Calculated properties

Ag3PdF8 in R-3m by DFT (r2SCAN) → Curie temp. 94 K, spin wave stiffness parameter Dsw 417 meV Å², exchange stiffness constant 1.0 pJ/m
Ba2Ag2Ga in C2/m by DFT (r2SCAN) → distance to the convex hull 66 meV atom⁻¹, cohesive energy 2.83 eV per atom, DOS(EF) 0.59 per eV per atom, bare electronic specific heat coefficient γ 7.00 mJ/(mol K²)
AgCu2SbSe4 in I-42m, holes by HSE06 + SOC → maximum power factor divided by relaxation time at 300 K 9.5 ×10¹⁰ W/(m K² s), maximum power factor divided by relaxation time at 600 K 34 ×10¹⁰ W/(m K² s), maximum power factor divided by relaxation time at 900 K 61 ×10¹⁰ W/(m K² s)
Sr2CuZn4Ga3 in P-4m2 by DFT (r2SCAN) → elastic constant C12 14.5 GPa, elastic constant C44 16.9 GPa
VNiPd6 in P4/mmm by r2SCAN + SOC → orbital moment of V for c-axis magnetisation 0.011 μ_B, orbital moment μL of V for spins parallel to the a axis 0.016 μ_B
La4RuPt in C2/c by DFT (r2SCAN) → zz component of the Pt electric-field-gradient tensor in its principal axis system 7.43 ×10²¹ V/m², EFG asymmetry parameter η at the Pt site 0.95
Na2HfSi2O7 in P-1, hafnium-on-silicon antisite defect (Hf_Si), Wyckoff position 2i (0.19, 0.56, 0.66) by r2SCAN with HSE06 band edges → E(1+/0) - E_VBM 1.23 eV, E_CBM - E(0/1−) 0.29 eV, E_CBM - E(1−/2−) 0.05 eV
V6WFe in Amm2 by DFT (r2SCAN) → elastic constant C44 41.9 GPa, elastic constant C55 95.0 GPa, elastic constant C66 63.7 GPa
FeRh3Al4 in P4/mmm by r2SCAN + SOC → anisotropy constant K -0.12 MJ/m³, E_MCA -0.076 meV per magnetic atom
SiAsSe3 in R-3 by r2SCAN+rVV10 and r2SCAN → hole polaron effective mass 1.0 m_e
BaCO3 in Pmmn, sodium on the barium site (Na_Ba), optimal growth conditions for forming the defect by r2SCAN with HSE06 band edges (remark: further charges may be stable) → formation energy (EF = Eg/2) -0.73 eV
tetragonal Ru2Ge3, based on the r2SCAN crystal structure by G₀W₀@PBE → theoretical direct band gap 0.58 eV; vs experiment: band gap 0.34 eV (tetragonal high-temperature phase, high-temperature phase, gap derived from resistivity, resistivity vs temperature)